First-principles data

[r²SCAN] amorphous In2O3, hydroxyl's O at an O vacancy holding two H (charge +2) (remark: such values missed their lab check; a learned potential made the glass): size of the quadrupole coupling C_Q of ¹⁷O (mean over 7 sites) = 5.35 MHz, size of the quadrupole coupling C_Q of ¹⁷O (lowest of 7 sites) = 4.62 MHz, size of the quadrupole coupling C_Q of ¹⁷O (highest of 7 sites) = 5.93 MHz, scatter (1σ) of the size of the quadrupole coupling C_Q of ¹⁷O (over 7 sites) = 0.44 MHz